First-principles data

When the Co(Mo) defect in wolframite-type NiMoO4 (site fraction 1/4) is calculated with PBEsol, the unit-cell parameter a is 4.394 Å, the lattice constant b is 5.454 Å, the length of lattice vector c is 4.861 Å, the mean dopant–neighbour distance over the 6 closest atoms is 1.896 Å and the volumetric strain based on volume per atom is -5.224 %.

We ran vdW-DF-C09 on the Bi(As) defect in As2 Ge2 Te5 (space group P-3m1) (site fraction 1/8) (remark: doubtful: it includes the strain energy of another functional's geometry) and found that its substitution energy is -0.36 eV.

We ran BEEF-vdW on a (100) film of Al5 Pd2 Zr1 (approximately 10 Å thick, indexed in the ordered unit cell, with In on the outermost Al sites) and found that its E_vac − E_F is 4.38 eV.

We ran vdW-DF3-opt1 on a neutral H interstitial in La2PtPdP2 (space group P-6m2) (24-atom cell) and found that its DOS near E_F (about ±0.4 eV) is 0.318 states/eV per atom.

When the (100) face of As1 Ge1 Nb1 (space group P4/nmm) (thickness t = 7.1 Å) is calculated with LDA, the E_vac − E_F is 4.72 eV.

We ran r2SCAN on Al1 Co3 Mo2 Ti6 (space group Cmmm) and found that its DOS near E_F (about ±0.4 eV) is 0.726 states/eV per atom, its spin polarization P close to the Fermi level is 12.71 %, its maximum site-projected spin moment is 1.308 Bohr magnetons and its Ti3MoAl2–Ti3MoCo2 mixing energy (Cmmm endmembers as reference) is 46.37 meV atom⁻¹.

We ran SevenNet-0 (machine-learned potential) on the Lu(Sc) defect in Ba3 O9 Sc2 Zr1 (space group P-3m1) (site fraction 1/4) and found that its substitution energy is -0.10 eV.

When Hf8Sn (space group I4/mmm) is calculated with HSE06, the DOS near E_F (about ±0.2 eV) is 0.661 states/eV per atom.